Calculated properties

Y2Zr3Ge4 (Pnma), (010) surface by r2SCAN+rVV10 -> surface energy 1.51 J/m2
GaAl4Sb5 (Imm2) by HSE06+D3 -> calculated band gap 1.58 eV; vs measured: Al0.8Ga0.2Sb (alloy, F-43m): band gap 1.49 eV (300 K, cast ingot, p-type 8.6e17 to 2.8e18 cm-3, optical)
Sc5Ge4 (Pnma), (100) surface by GGA-PBEsol -> work function 3.64 eV
Rh3BSb (P63/mmc), (10-12) slab by r²SCAN -> surface energy 1.68 J/m2
Nd4Cu2O7 (neodymium copper oxide) (C2/m) by the study of doping limits (r2SCAN, against HSE06's band edges) -> n-type doping limit below the conduction-band bottom 2.37 eV
AlPO4 (I-4) by r²SCAN -> depth of the self-trapped hole's level 2.28 eV, hole self-trapping energy 0.926 eV
pyrochlore-type Sc2Si2O7, interstitial Sb atom by the study of a defect (r2SCAN, against HSE06's band edges) -> defect's formation energy in mid-gap, under the growth that favours it 10.20 eV, interstitial's formation energy in mid-gap, from its element 10.20 eV
Sc2SnO5 (scandium tin oxide) (Cmcm) by r²SCAN -> energy of formation -3.07 eV/atom